Calculated properties

Formula & Case & Functional & Remark & Result \\
\hline
C dangling bond (backed by three Si, a C adatom over a second-layer C) with added OH near the interface of SiO2 on the polar faces of 4H-SiC & in a-SiO$_{2}$ 0.4 Å from interface 1, the Si-face 4H-SiC(0001)/a-SiO$_{2}$ interface & HSE06 & one site in one model; the defect moves or rebonds away from this site; its depth differs with its charge & net magnetic moment (spin only) in charge state +2 0.00 μB \\
regular Si-Si bond with an added H atom near the SiO$_{2}$/Si$_{0.75}$Ge$_{0.25}$(001) interface, Si$_{0.75}$Ge$_{0.25}$ strained to Si & Si$_{0.75}$Ge$_{0.25}$ side of interface 1, d = 1.5 Å & HSE06 & one site in one model; the passivant doesn't stay bonded at the defect; the defect moves or rebonds away from this site & net magnetic moment (spin only) in charge state -1 0.00 μB; shortest bond length of the H atom, to Ge, charge state -1 1.576 Å; intrinsic atomic orbital charge, H atom, q = -1 -0.03 e \\